DFT results

1. dissociation of adsorbed AlCl4 into adsorbed AlCl3 and Cl on the Al/Ni-terminated NiAl(110) surface: harmonic transition-state theory on RPBE//rev-vdW-DF2 log10 of the rate constant of the forward reaction in s⁻¹ at 200 °C 1.7, log10 of the rate constant of the forward reaction in s⁻¹ at 300 °C 3.5, log10 of the rate constant of the forward reaction in s⁻¹ at 400 °C 4.8, log10 of the reverse rate constant in s⁻¹ at 300 °C, per site at unit coverages 2.1
2. SiH3N(CH3)2* dissociation into SiH2N(CH3)2* and H* on the Si-terminated (112) surface of tetragonal MoSi2 with 12.1 preadsorbed O atoms per nm², A = 1.24 nm²: harmonic transition-state theory on r2SCAN+rVV10//rev-vdW-DF2 (remark: the same calculation in rev-vdW-DF2 missed its lab check on clean surfaces' barriers; the surface itself rearranges; the layer has a lower arrangement that the search missed; may include a further rebuilding of the surface; may be too fast, as any rise to the separated fragments isn't counted) log10 of the rate constant of the forward reaction in s⁻¹ at 200 °C -2.1, log10 of the rate constant of the forward reaction in s⁻¹ at 300 °C 0.6, log10 of the rate constant of the forward reaction in s⁻¹ at 400 °C 2.5
3. dissociation of adsorbed CH3NCH2 into adsorbed CH2NCH2 and H on the N/Ti-terminated TiN(100) surface: harmonic transition-state theory on r2SCAN+rVV10//rev-vdW-DF2 (remark: the same calculation in rev-vdW-DF2 missed its lab check on barriers) log10 of the rate constant of the forward reaction in s⁻¹ at 200 °C 5.3, log10 of the rate constant of the forward reaction in s⁻¹ at 300 °C 6.4, log10 of the rate constant of the forward reaction in s⁻¹ at 400 °C 7.2, log10 of the reverse rate constant in s⁻¹ at 300 °C, per site at unit coverages 11.3, log₁₀ of the surface reaction probability per collision from the gas phase at 300 °C -0.7
4. the reaction acac* → CH3C(O)CHC(CH2)O* + H* on Si-terminated PtSi(011) (axes b < a < c), acac: acetylacetonate: harmonic transition-state theory on optB88-vdW//rev-vdW-DF2 (remark: the same calculation in rev-vdW-DF2 missed its lab check on barriers) log10 of the rate constant of the forward reaction in s⁻¹ at 200 °C 8.5, log10 of the rate constant of the forward reaction in s⁻¹ at 300 °C 9.1, log10 of the rate constant of the forward reaction in s⁻¹ at 400 °C 9.5, log10 of the reverse rate constant in s⁻¹ at 300 °C, per site at unit coverages 5.1
5. the reaction CH3C(O)2CHC(CH2)O* + O* → CH3C(O)2CHC(CH)O* + OH* on Mo(110): harmonic transition-state theory on RPBE//rev-vdW-DF2 log10 of the forward rate constant in s⁻¹ at 200 °C, per site at unit coverages -3.1, log10 of the forward rate constant in s⁻¹ at 300 °C, per site at unit coverages -0.3, log10 of the forward rate constant in s⁻¹ at 400 °C, per site at unit coverages 1.7, log10 of the reverse rate constant in s⁻¹ at 300 °C, per site at unit coverages 6.7
6. hydrogen transfer from adsorbed SiH2N(C(CH3)(NCH3))(CH3) to the Ru(10-15) surface leaving adsorbed SiHN(C(CH3)(NCH3))(CH3): harmonic transition-state theory on r2SCAN+rVV10//rev-vdW-DF2 (remark: the same calculation in rev-vdW-DF2 missed its lab check on barriers) log10 of the rate constant of the forward reaction in s⁻¹ at 200 °C 12.6, log10 of the rate constant of the forward reaction in s⁻¹ at 300 °C 12.8, log10 of the rate constant of the forward reaction in s⁻¹ at 400 °C 13.0, log10 of the reverse rate constant in s⁻¹ at 300 °C, per site at unit coverages 7.2
7. H-transfer step from adsorbed HCOO to the Ni(111) surface, HCOO* → CO2* + H*: harmonic transition-state theory on RPBE//rev-vdW-DF2 log10 of the rate constant of the forward reaction in s⁻¹ at 200 °C 2.4, log10 of the rate constant of the forward reaction in s⁻¹ at 300 °C 4.3, log10 of the rate constant of the forward reaction in s⁻¹ at 400 °C 5.7, log10 of the reverse rate constant in s⁻¹ at 300 °C, per site at unit coverages -0.9
8. CH2CN + O → CHCN + OH reaction with all species adsorbed on Cu(111): harmonic transition-state theory on r2SCAN+rVV10//rev-vdW-DF2 (remark: the same calculation in rev-vdW-DF2 missed its lab check on barriers) log10 of the forward rate constant in s⁻¹ at 200 °C, per site at unit coverages 6.0, log10 of the forward rate constant in s⁻¹ at 300 °C, per site at unit coverages 7.2, log10 of the forward rate constant in s⁻¹ at 400 °C, per site at unit coverages 8.0, log10 of the reverse rate constant in s⁻¹ at 300 °C, per site at unit coverages 5.5
9. elementary step *H2O + *O → 2 *OH on the Si-terminated (111) surface of NiSi2: harmonic transition-state theory on RPBE//rev-vdW-DF2 log10 of the forward rate constant in s⁻¹ at 200 °C, per site at unit coverages 11.5, log10 of the forward rate constant in s⁻¹ at 300 °C, per site at unit coverages 11.6, log10 of the forward rate constant in s⁻¹ at 400 °C, per site at unit coverages 11.7, log10 of the reverse rate constant in s⁻¹ at 300 °C, per site at unit coverages -4.7
10. cyclo[CCH2CH2CHCHCH2CH2CH](ads) + O(ads) → cyclo[CCH2CH2CHCCH2CH2CH](ads) + OH(ads) on Ir(111): harmonic transition-state theory on optB88-vdW//rev-vdW-DF2 (remark: the same calculation in rev-vdW-DF2 missed its lab check on barriers) log10 of the forward rate constant in s⁻¹ at 200 °C, per site at unit coverages 1.4, log10 of the forward rate constant in s⁻¹ at 300 °C, per site at unit coverages 3.5, log10 of the forward rate constant in s⁻¹ at 400 °C, per site at unit coverages 4.9, log10 of the reverse rate constant in s⁻¹ at 300 °C, per site at unit coverages 1.9
11. the reaction N(CH3)2* + NH3* → HN(CH3)2* + NH2* on N-terminated ε-TaN(10-11): harmonic transition-state theory on rev-vdW-DF2 (remark: this method missed its lab check on barriers) log10 of the forward rate constant in s⁻¹ at 200 °C, per site at unit coverages 1.5, log10 of the forward rate constant in s⁻¹ at 300 °C, per site at unit coverages 3.3, log10 of the forward rate constant in s⁻¹ at 400 °C, per site at unit coverages 4.6, log10 of the reverse rate constant in s⁻¹ at 300 °C, per site at unit coverages 1.3
12. the reaction Al(N(CH3)2)2F* → Al(N(CH3)2)2* + F* on Al-terminated Al3Ti(110): harmonic transition-state theory on RPBE//rev-vdW-DF2 log10 of the rate constant of the forward reaction in s⁻¹ at 200 °C 7.8, log10 of the rate constant of the forward reaction in s⁻¹ at 300 °C 8.8, log10 of the rate constant of the forward reaction in s⁻¹ at 400 °C 9.5, log10 of the reverse rate constant in s⁻¹ at 300 °C, per site at unit coverages 11.1, log₁₀ of the surface reaction probability per collision from the gas phase at 300 °C -0.1
13. C–B bond scission in BC* to give C* and B* on Rh(211): harmonic transition-state theory on optB88-vdW//rev-vdW-DF2 (remark: the same calculation in rev-vdW-DF2 missed its lab check on barriers) log10 of the rate constant of the forward reaction in s⁻¹ at 200 °C 7.3, log10 of the rate constant of the forward reaction in s⁻¹ at 300 °C 8.3, log10 of the rate constant of the forward reaction in s⁻¹ at 400 °C 9.0, log10 of the reverse rate constant in s⁻¹ at 300 °C, per site at unit coverages 2.5
14. SiI2N(C(CH3)(NCH3))(CH3)_ad → Me-amd_ad + SiI2_ad at the (011) surface of IrSi (Si-terminated, axis convention b < a < c), Me-amd: N,N'-dimethylacetamidinate: harmonic transition-state theory on optB88-vdW//rev-vdW-DF2 (remark: the same calculation in rev-vdW-DF2 missed its lab check on barriers) log10 of the rate constant of the forward reaction in s⁻¹ at 200 °C 5.6, log10 of the rate constant of the forward reaction in s⁻¹ at 300 °C 6.7, log10 of the rate constant of the forward reaction in s⁻¹ at 400 °C 7.5, log10 of the reverse rate constant in s⁻¹ at 300 °C, per site at unit coverages 3.9
15. surface reaction Al(CH3)2BrCl(ads) + ScBr2(ads) → Al(CH3)BrCl(ads) + Sc(CH3)Br2(ads) on Al/Sc-terminated Al3Sc(111): harmonic transition-state theory on r2SCAN+rVV10//rev-vdW-DF2 (remark: the same calculation in rev-vdW-DF2 missed its lab check on barriers; the saddle is only one stage's, and another may be higher; DFT didn't follow the whole path) log10 of the forward rate constant in s⁻¹ at 200 °C, per site at unit coverages 2.3, log10 of the forward rate constant in s⁻¹ at 300 °C, per site at unit coverages 4.1, log10 of the forward rate constant in s⁻¹ at 400 °C, per site at unit coverages 5.4, log10 of the reverse rate constant in s⁻¹ at 300 °C, per site at unit coverages -0.3
16. the reaction Al(C2H5)Cl* → AlCl* + C2H5* on Al-terminated RuAl(100): harmonic transition-state theory on rev-vdW-DF2 (remark: this method missed its lab check on barriers) log10 of the rate constant of the forward reaction in s⁻¹ at 200 °C 6.9, log10 of the rate constant of the forward reaction in s⁻¹ at 300 °C 7.9, log10 of the rate constant of the forward reaction in s⁻¹ at 400 °C 8.6, log10 of the reverse rate constant in s⁻¹ at 300 °C, per site at unit coverages 9.8